Computed values

| compound | symmetry | case | theory | remark | result |
|---|---|---|---|---|---|
| CaCdSi | Cmcm | - | r2SCAN-L | - | volume 23.4 A^3/atom |
| TaAsO5 | P4/nmm | - | DFT-PBEsol | doubtful | hole conductivity effective mass (directional harmonic mean) 2.775 m_e |
| MgTiIrGa | F-43m | on the lattice of MgTiIrAl | hybrid DFT (HSE06) | - | theoretical Eg 1.63 eV |
| MnAlO3 | R-3 | - | PET-OMat-S (machine-learned potential) | not the ground state | volume 9.7 A^3/atom |
| trigonal BaIn2H2 | P-3m1, trigonal | - | DFT-PBEsol | - | density of states N(E) averaged over approximately EF ± 0.2 eV 0.050 states/eV per atom; GH 32.21 GPa; VRH Young's modulus 75.32 GPa; elastic stiffness coefficient c11 105.9 GPa; elastic stiffness coefficient c12 26.99 GPa; elastic stiffness coefficient c13 17.04 GPa |
| monoclinic ordered Ba0.2Ca0.8Te | C2/m, monoclinic | (001) plane strained biaxially by -4.5% | hybrid DFT (HSE06) | - | theoretical minimum direct band gap 2.551 eV |
| triclinic ordered AgAlSeTe0.5S0.5 | P1, triclinic | at p = 4 GPa | hybrid DFT (HSE06) | - | theoretical minimum direct band gap 2.453 eV |
| orthorhombic ordered CsLi2P0.5Sb0.5 | Pmm2, orthorhombic | - | PBEsol+D3(BJ)+SOC | - | volume 25.5 A^3/atom |
| tetragonal BeZnTe2 | P-4m2, tetragonal | +1.5% strain applied along the [001] axis | DFT-PBEsol | without LO-TO splitting | highest Γ-point phonon frequency 477 1/cm |
| orthorhombic In3P2Sb | Imm2, orthorhombic | - | DFT (r2SCAN) | - | heat of formation -0.30 eV per atom |
| tetragonal TiTe | I41md, tetragonal | at the lattice parameters of HfTe | DFT-PBEsol | - | lowest ω_opt(Γ) (< 0 if imaginary) 97.34 1/cm |
| tetragonal MnRh2Al3 | P4/mmm, tetragonal | (001) plane strained biaxially by -1.5% | revTPSS | - | density of states N(E) averaged over approximately EF ± 0.2 eV 0.290 states/eV per atom; spin polarisation near the Fermi level -7.02 %; highest spin moment of any atom 2.473 μ_B |
| tetragonal MgGa3 | I4/mmm, tetragonal | - | DFT (r2SCAN) | - | basal-plane resistivity scaling figure of merit (ρ0λ) 7.493 10⁻¹⁶ Ω m²; bulk resistivity × MFP, c direction 7.588 10⁻¹⁶ Ω m² |
| monoclinic Pb6SeTe5 | C2/m, monoclinic | - | PET-OMAD-S (machine-learned potential) | - | compression modulus 45 GPa |
| rhombohedral Ag3TaSSe3 | R3m, rhombohedral | - | DFT (LDA) | without LO-TO splitting | highest Γ-point phonon frequency 381 1/cm |
| tetragonal Au2Cu2SnSb | I4mm, tetragonal | (001) plane strained biaxially by +2%, remaining dimensions unchanged | DFT-PBEsol | - | density of states N(E) averaged over approximately EF ± 0.2 eV 0.312 states/eV per atom; mean in-plane stress σ∥ (positive = tensile) 3.762 GPa |